Computed values

Calculations on V2Tc2Si in I4/mmm, #139 with DFT (r2SCAN) yield a bulk modulus of 254 GPa.

With r2SCAN+rVV10, against HSE06's band edges, we obtain for a Li_Cd center in CdI2 in Ibam, #72 a defect's acceptor level, above the valence-band top of 1.18 eV and a defect's deepest level, from the nearer band edge of 1.18 eV.

Calculations on InGaN2 in I-42d with DFT (r2SCAN) yield an energy of formation of -0.3 eV per atom.

Calculations on the (012) surface of Cu2NiGe in Pmmn (no spin) with DFT (r2SCAN) yield a surface energy of 1.4 J/m².

Experimentally, Hg2Nb2O7 (Fd-3m) has a band gap of 1.8 eV. Calculations on Hg2Nb2O7 in Ima2 with hybrid DFT (HSE06) yield a computed band gap of 2.1 eV.

With r2SCAN+rVV10, we obtain for Zn4PNCl2 in I-42m, #121 a bulk modulus of 68 GPa.

With hybrid DFT (HSE06), we obtain for CuZnGa2Si3BN8 in Pc a net moment of 0.0 μB per atom.

With DFT (r2SCAN), we obtain for Rb5Mo4AsO16 in P-1, #2 a volume of 18 Å³ per atom.